{"compound": "Al2O3", "space_group": "Pbcn", "method": "r2SCAN", "m_e* [m₀]": 0.39}